Calculated properties

| formula | space group | functional | average QTAIM charge of Tl [e] | average QTAIM charge of Pb [e] | average QTAIM charge of Bi [e] | average QTAIM charge of Cl [e] |
|---|---|---|---|---|---|---|
| TlPbBiCl6 | P-31c | r2SCAN+rVV10 | 0.79 | 1.34 | 1.76 | -0.65 |